crystal & symmetry & case & theory & volume [Å³/atom] \\
\hline
In3Ga2B2P7 & R3m & - & Hartree-Fock & 21 \\
ordered SbSeBr0.25Cl0.75 & P3m1 & - & r²SCAN+D3(BJ) & 29 \\
LaAgTe & P4/nmm & +0.75% uniaxial strain along [100] & PBEsol & 28 \\
PBiO5 & C2/c & - & r2SCAN & 14 \\
Ti3NbN4 & Pm-3m & - & r2SCAN & 10 \\
PdNiBi & P-62m & - & MACE-MPA-0 (machine-learned potential) & 18 \\
MoSi2-type Au2Al & - & uniaxial strain ∥ [110]: +0.8% & PET-OMat-S (machine-learned potential) & 17 \\
GaBN2 & P-4m2 & - & BEEF-vdW & 9 \\
CaGa2SiN4 & I-42m & at 12 GPa & SevenNet-l3i5 (machine-learned potential) & 11 \\
RbGaGeBrCl5 & P1 & - & LDA & 28 \\
Mg4AsPN6 & Cm & - & MS-B86bl & 12 \\
ordered Cd0.5Hg0.5S & P-4m2 & (1+1) SL & Stillinger-Weber (force field) & 25 \\